DFT results

Formula; Symmetry; Method; Energy separation between spin-up and spin-down conduction band minima from one-shot GW on HSE06 with spin-orbit interaction [eV]; Fundamental gap from one-shot GW on top of HSE06 including spin–orbit effects [eV]; Separation between the CBM and the lowest empty d state in spin-orbit-corrected one-shot GW starting from HSE06 [eV]
CuCdO2; P21/m; spin-polarised G0W0 from HSE06 (with r2SCAN+U's spin-orbit coupling added); 0.00; 2.29; 1.94
Ti8O13; R-3; spin-polarised G0W0 from HSE06 (with PBEsol+U's spin-orbit coupling added); 0.00; 2.02; 0.00